Relaxed structures from a DFT study of the etch step (*Ge)2GeBr2 + H2O(g) → (*Ge)GeBr2(OH) + *GeH (H2O breaking the Ge-Ge back bond; once the site has reacted with 1 Br2) on Ge(111), with one Br on each top Ge atom

They can include metastable forms and reference structures, such as a clean host or a free molecule. Learned potentials proposed many of the starting structures, and made any amorphous part.

A slab (Br11Ge54H11O), relaxed in r2SCAN+rVV10 with the first 27 atoms held:
77
Lattice="11.9997 0 0 -5.9999 10.3921 0 0 0 30" pbc="T T F"
H 0 0 6
H 4 0 6
H 8 0 6
H -2 3.464 6
H 2 3.464 6
H 6 3.464 6
H -4 6.928 6
H 0 6.928 6
H 4 6.928 6
Ge 0 0 7.541
Ge 4 0 7.541
Ge 8 0 7.541
Ge -2 3.464 7.541
Ge 2 3.464 7.541
Ge 6 3.464 7.541
Ge -4 6.928 7.541
Ge 0 6.928 7.541
Ge 4 6.928 7.541
Ge 0 2.309 8.358
Ge 4 2.309 8.358
Ge 8 2.309 8.358
Ge -2 5.773 8.358
Ge 2 5.773 8.358
Ge 6 5.773 8.358
Ge -4 9.237 8.358
Ge 0 9.237 8.358
Ge 4 9.237 8.358
Ge 0.007 2.302 10.792
Ge 4.005 2.349 10.83
Ge 7.998 2.305 10.792
Ge -1.995 5.752 10.799
Ge 2.005 5.795 10.801
Ge 6.004 5.797 10.8
Ge -3.972 9.225 10.796
Ge -0.011 9.225 10.791
Ge 3.999 9.251 10.759
Ge 2.01 1.137 11.608
Ge 5.996 1.136 11.602
Ge 10.003 1.162 11.613
Ge 0.022 4.607 11.615
Ge 7.99 4.61 11.618
Ge -1.991 8.049 11.648
Ge 2.017 8.107 11.603
Ge 5.987 8.112 11.6
Ge 4.005 4.682 11.708
Ge 1.991 0.973 14.046
Ge 6.034 0.982 14.038
Ge 2.453 8.021 14.007
Ge 5.604 8.043 14.012
Ge 10.001 1.254 14.064
Ge 0.075 4.607 14.064
Ge 7.958 4.613 14.068
Ge -1.973 7.939 14.104
Ge 4.023 4.334 14.21
Ge 0.283 6.922 14.818
Ge 7.767 6.934 14.818
Ge -1.985 10.25 14.85
Ge 2.101 10.305 14.79
Ge 5.906 10.328 14.812
Ge 6.1 3.249 14.878
Ge 1.937 3.253 14.881
Ge -1.984 3.565 14.858
Br 4.05 5.979 15.963
Br 0.237 6.865 17.131
Br 7.803 6.856 17.133
Br 2.038 10.269 17.109
Br 5.947 10.29 17.128
Br 1.922 3.23 17.187
Br 6.129 3.216 17.18
Br -1.976 3.489 17.165
Br -1.989 10.268 17.159
Ge 3.863 7.585 18.86
Br 4.927 5.76 20.027
O 5.091 8.939 20.119
Br 2.053 8.102 20.376
H 5.675 8.311 20.573
H 4.434 9.207 20.782

A slab (Br11Ge54H11O), relaxed in r2SCAN+rVV10 with the first 27 atoms held:
77
Lattice="11.9997 0 0 -5.9999 10.3921 0 0 0 30" pbc="T T F"
H 0 0 6
H 4 0 6
H 8 0 6
H -2 3.464 6
H 2 3.464 6
H 6 3.464 6
H -4 6.928 6
H 0 6.928 6
H 4 6.928 6
Ge 0 0 7.541
Ge 4 0 7.541
Ge 8 0 7.541
Ge -2 3.464 7.541
Ge 2 3.464 7.541
Ge 6 3.464 7.541
Ge -4 6.928 7.541
Ge 0 6.928 7.541
Ge 4 6.928 7.541
Ge 0 2.309 8.358
Ge 4 2.309 8.358
Ge 8 2.309 8.358
Ge -2 5.773 8.358
Ge 2 5.773 8.358
Ge 6 5.773 8.358
Ge -4 9.237 8.358
Ge 0 9.237 8.358
Ge 4 9.237 8.358
Ge -0.027 2.29 10.799
Ge 4.019 2.324 10.824
Ge 7.991 2.29 10.792
Ge -2.017 5.764 10.794
Ge 1.967 5.771 10.804
Ge 6.013 5.795 10.791
Ge 0.027 9.229 10.819
Ge 4.01 9.237 10.788
Ge -3.94 9.271 10.754
Ge 6.071 8.129 11.504
Ge 9.976 1.136 11.644
Ge 2 1.171 11.605
Ge -0.025 4.596 11.62
Ge 7.985 4.598 11.615
Ge 3.99 4.67 11.626
Ge -1.989 8.072 11.61
Ge 6.008 1.142 11.663
Ge 2.044 8.058 11.675
Ge 6.079 8.135 13.9
Ge 1.952 1.057 14.047
Ge 6.121 1.009 14.12
Ge 9.793 1.04 14.09
Ge 3.882 4.418 14.087
Ge -0.076 4.585 14.068
Ge 7.959 4.592 14.066
Ge -2.076 8.067 14.055
Ge 1.802 8.275 14.142
H 4.8 7.382 14.179
Ge 1.858 3.321 14.848
Ge 9.938 3.372 14.816
Ge -0.102 6.907 14.822
Ge 7.939 6.904 14.812
Ge -1.996 10.378 14.823
Ge 5.898 10.38 14.754
Ge 5.99 3.381 14.87
Br 3.21 6.375 15.488
Ge 2.013 10.374 15.531
Br 9.906 3.354 17.136
Br 7.818 6.92 17.122
Br -0.088 6.954 17.141
Br 5.925 10.296 17.102
Br -1.993 10.352 17.14
Br 1.907 3.326 17.16
Br 5.96 3.43 17.184
H 4.141 8.803 17.642
O 3.332 8.322 17.894
Br 7.349 0.194 19.32
Ge 2.802 8.833 19.486
Br 1.767 7.048 20.432
Br 4.626 9.47 20.707

A slab (Br11Ge54H11O), relaxed in r2SCAN+rVV10 with the first 27 atoms held:
77
Lattice="11.9997 0 0 -5.9999 10.3921 0 0 0 30" pbc="T T F"
H 0 0 6
H 4 0 6
H 8 0 6
H -2 3.464 6
H 2 3.464 6
H 6 3.464 6
H -4 6.928 6
H 0 6.928 6
H 4 6.928 6
Ge 0 0 7.541
Ge 4 0 7.541
Ge 8 0 7.541
Ge -2 3.464 7.541
Ge 2 3.464 7.541
Ge 6 3.464 7.541
Ge -4 6.928 7.541
Ge 0 6.928 7.541
Ge 4 6.928 7.541
Ge 0 2.309 8.358
Ge 4 2.309 8.358
Ge 8 2.309 8.358
Ge -2 5.773 8.358
Ge 2 5.773 8.358
Ge 6 5.773 8.358
Ge -4 9.237 8.358
Ge 0 9.237 8.358
Ge 4 9.237 8.358
Ge -0.027 2.285 10.8
Ge 4.014 2.32 10.827
Ge 7.989 2.292 10.79
Ge -2.017 5.764 10.794
Ge 1.967 5.771 10.803
Ge 6.014 5.796 10.789
Ge 0.027 9.232 10.818
Ge 4.01 9.237 10.789
Ge -3.941 9.273 10.753
Ge 6.073 8.129 11.502
Ge 9.972 1.137 11.642
Ge 1.997 1.166 11.62
Ge -0.023 4.594 11.611
Ge 7.984 4.599 11.611
Ge 3.991 4.67 11.622
Ge -1.988 8.074 11.607
Ge 6.007 1.144 11.663
Ge 2.041 8.058 11.678
Ge 6.079 8.139 13.895
Ge 1.942 1.045 14.068
Ge 6.129 1.01 14.119
Ge 9.804 1.042 14.086
Ge 3.885 4.408 14.08
Ge -0.07 4.58 14.058
Ge 7.964 4.6 14.06
Ge -2.079 8.076 14.052
H 4.815 7.358 14.158
Ge 1.813 8.286 14.152
Ge 1.86 3.318 14.85
Ge 9.939 3.376 14.806
Ge -0.1 6.906 14.794
Ge 7.938 6.911 14.809
Ge -1.989 10.385 14.829
Ge 5.884 10.368 14.791
Ge 5.999 3.385 14.865
Br 3.214 6.391 15.483
Ge 2.027 10.39 15.54
Br 9.915 3.372 17.126
Br -0.185 6.882 17.141
Br 7.825 6.931 17.117
Br 5.784 10.216 17.103
Br -1.953 10.351 17.148
Br 1.903 3.316 17.161
Br 5.955 3.453 17.178
H 1.916 7.785 17.819
O 2.765 8.208 18.04
Br 7.94 0.787 19.297
Ge 2.632 9.023 19.586
Br 4.699 8.99 20.522
Br 1.106 7.909 20.872

A slab (Br11Ge54H11O), relaxed in r2SCAN+rVV10 with the first 27 atoms held:
77
Lattice="11.9997 0 0 -5.9999 10.3921 0 0 0 30" pbc="T T F"
H 0 0 6
H 4 0 6
H 8 0 6
H -2 3.464 6
H 2 3.464 6
H 6 3.464 6
H -4 6.928 6
H 0 6.928 6
H 4 6.928 6
Ge 0 0 7.541
Ge 4 0 7.541
Ge 8 0 7.541
Ge -2 3.464 7.541
Ge 2 3.464 7.541
Ge 6 3.464 7.541
Ge -4 6.928 7.541
Ge 0 6.928 7.541
Ge 4 6.928 7.541
Ge 0 2.309 8.358
Ge 4 2.309 8.358
Ge 8 2.309 8.358
Ge -2 5.773 8.358
Ge 2 5.773 8.358
Ge 6 5.773 8.358
Ge -4 9.237 8.358
Ge 0 9.237 8.358
Ge 4 9.237 8.358
Ge -0.03 2.291 10.799
Ge 4.016 2.323 10.823
Ge 7.988 2.292 10.791
Ge -2.019 5.764 10.794
Ge 1.963 5.773 10.803
Ge 6.012 5.795 10.791
Ge 0.025 9.231 10.818
Ge 4.008 9.238 10.788
Ge -3.943 9.272 10.754
Ge 6.068 8.129 11.504
Ge 9.973 1.137 11.644
Ge 1.997 1.171 11.604
Ge -0.027 4.597 11.619
Ge 7.983 4.599 11.614
Ge 3.987 4.67 11.619
Ge -1.99 8.073 11.608
Ge 6.006 1.144 11.664
Ge 2.04 8.06 11.674
Ge 6.08 8.137 13.901
Ge 1.95 1.058 14.046
Ge 6.122 1.014 14.12
Ge 9.789 1.04 14.09
Ge 3.878 4.414 14.076
Ge -0.081 4.586 14.067
Ge 7.958 4.596 14.064
Ge -2.077 8.072 14.052
Ge 1.802 8.27 14.142
H 4.806 7.381 14.19
Ge 1.854 3.323 14.843
Ge 9.933 3.372 14.815
Ge -0.106 6.909 14.817
Ge 7.942 6.908 14.809
Ge -1.996 10.383 14.82
Ge 5.896 10.382 14.753
Ge 5.988 3.387 14.868
Br 3.2 6.377 15.47
Ge 2.011 10.372 15.535
Br 9.902 3.354 17.135
Br 7.833 6.924 17.119
Br -0.084 6.958 17.136
Br 5.927 10.299 17.102
Br -1.998 10.358 17.137
Br 1.908 3.336 17.155
Br 5.949 3.446 17.182
H 4.154 8.791 17.634
O 3.348 8.298 17.874
Br 7.32 0.081 19.364
Ge 2.823 8.76 19.483
Br 1.848 6.928 20.403
Br 4.643 9.422 20.694

A slab (Br11Ge54H11O), relaxed in r2SCAN+rVV10 with the first 27 atoms held:
77
Lattice="11.9997 0 0 -5.9999 10.3921 0 0 0 30" pbc="T T F"
H 0 0 6
H 4 0 6
H 8 0 6
H -2 3.464 6
H 2 3.464 6
H 6 3.464 6
H -4 6.928 6
H 0 6.928 6
H 4 6.928 6
Ge 0 0 7.541
Ge 4 0 7.541
Ge 8 0 7.541
Ge -2 3.464 7.541
Ge 2 3.464 7.541
Ge 6 3.464 7.541
Ge -4 6.928 7.541
Ge 0 6.928 7.541
Ge 4 6.928 7.541
Ge 0 2.309 8.358
Ge 4 2.309 8.358
Ge 8 2.309 8.358
Ge -2 5.773 8.358
Ge 2 5.773 8.358
Ge 6 5.773 8.358
Ge -4 9.237 8.358
Ge 0 9.237 8.358
Ge 4 9.237 8.358
Ge -0.022 2.298 10.8
Ge 3.996 2.286 10.766
Ge 7.996 2.322 10.806
Ge -2.012 5.776 10.796
Ge 1.99 5.773 10.806
Ge 6.014 5.944 10.815
Ge -4.045 9.224 10.763
Ge 0.034 9.188 10.808
Ge 4.121 9.174 10.808
Ge 4.043 4.616 11.48
Ge 1.995 1.137 11.566
Ge 5.992 1.125 11.558
Ge 9.979 1.101 11.587
Ge -0.015 4.609 11.603
Ge 7.963 4.656 11.594
Ge -2.029 8.091 11.595
Ge 2.073 8.082 11.65
Ge 6.093 8.188 11.96
Ge 3.972 4.206 13.88
Ge 5.944 1.049 13.989
Ge 9.926 1.024 14.041
Ge 1.924 1.063 14.016
Ge 7.984 4.55 14.052
Ge -0.089 4.599 14.053
Ge -2.14 8.058 14.063
Ge 1.784 8.08 14.1
Br 4.823 6.521 14.205
Ge 6.027 3.309 14.777
Ge 9.971 3.346 14.837
Ge -0.162 6.912 14.834
Ge -2.07 10.357 14.847
Ge 1.874 3.4 14.851
Ge 5.932 10.331 14.949
Ge 1.889 10.357 14.861
H 2.746 7.36 15.016
Ge -3.845 6.748 15.186
Ge 6.164 7.987 15.741
Br 7.609 0.385 17.127
Br 9.972 3.468 17.144
Br 2.14 3.697 17.118
Br 5.975 3.652 17.05
Br 0.229 7.014 17.126
Br 3.871 0.012 17.156
Br 0.123 0.698 17.161
O 3.713 8.613 17.421
Br -3.336 6.706 17.481
Ge 5.135 7.766 18.025
H 2.944 8.636 18.003
Br 4.322 5.871 19.047
Br 6.218 8.78 19.796
